First-principles data

Crystal; Case; Functional; Remark; Result
the gas-phase abstraction WO2Cl2 + CH3 → WO2Cl + CH3Cl; -; PW6B95-D3(BJ)//ωB97X-D3(BJ); "the same calculation in ωB97M-V missed its lab check on activation energies; the saddle lies below the separated products; strong spin-orbit coupling is left out"; ΔH‡ (298 K, doublet path, vs. separated reactants) 50.1 kJ/mol
rearranged form of bare β-Si3N4(0001), after replacing 2 N by 3 O at 1.3 places per nm²; 1.50 nm² surface cell; r2SCAN+rVV10; a rebuilt layer, which a real surface needn't reach; shift of the vacuum level from the unmodified surface, relative to the potential deep in the slab 0.08 eV